melt-quenched amorphous Si0.4Y0.32Al0.28O1.389N0.208
functional: r2SCAN+rVV10
remark: a learned potential made the glass
harmonic lattice specific heat CV at 100 K: 0.217 J/g·K
harmonic lattice specific heat CV at 150 K: 0.342 J/g·K
harmonic lattice specific heat CV at 200 K: 0.444 J/g·K
harmonic lattice specific heat CV at 250 K: 0.527 J/g·K
harmonic lattice specific heat CV at 300 K: 0.592 J/g·K
harmonic lattice specific heat CV at 400 K: 0.685 J/g·K

melt-quenched amorphous Ga15Sb13Te72
functional: r2SCAN+rVV10
remark: a learned potential made the glass
harmonic lattice specific heat CV at 500 K: 0.209 J/g·K
harmonic lattice specific heat CV at 600 K: 0.210 J/g·K

melt-quenched amorphous Si64N26C10 (ρ = 2.445 g/cm³)
functional: r2SCAN+rVV10
remark: a learned potential made the glass
harmonic lattice specific heat CV at 500 K: 0.921 J/g·K
harmonic lattice specific heat CV at 600 K: 0.966 J/g·K

a-Fe60Al19B14Si7
functional: DFT (r2SCAN)
remark: a learned potential made the glass
harmonic lattice specific heat CV at 100 K: 0.248 J/g·K
harmonic lattice specific heat CV at 150 K: 0.363 J/g·K
harmonic lattice specific heat CV at 200 K: 0.433 J/g·K
harmonic lattice specific heat CV at 250 K: 0.478 J/g·K
harmonic lattice specific heat CV at 300 K: 0.506 J/g·K
harmonic lattice specific heat CV at 400 K: 0.540 J/g·K